Crystal; Symmetry; Case; Theory; Lattice parameter a [angstrom]; Unit-cell parameter c [angstrom]; Density [g/cm^3]; Average nearest-neighbor distance ⟨dNN⟩ [angstrom]; Minimum distance from B to its nearest neighbors [angstrom]; Longest B–neighbour distance in the first coordination sphere [angstrom]
GaBPSb; P3m1, No. 156; uniaxial [0001] strain of -1.5%; PBEsol; 3.744; 6.168; 5.173; 2.138; 1.969; 1.969